Compound, System, Functional, Remark, "Core-level Zn 2p3/2 binding energy (from the vacuum level of the adsorbate-free surface, calibrated to one measured line) [eV]"
"hydroxylated wurtzite ZnO(0001), with 5.6 bridging OH per nm²", "surface Zn atom (bonded to 4 O; 1.2 Å below the adsorbate-free surface's top heavy atom) beside intact adsorbed H2S, coverage 0.92 per nm²", r2SCAN ΔSCF on r2SCAN+rVV10 geometries, "its lab check passed, but had no case like this; the slab has an unscreened polarization field; the slab's own field lowers the top's lines by roughly 0.2 eV against the substrate's; its calibration, in a metal, may not carry over; at best metastable, as a reacted form is lower; a bond of the surface opens", 1024.10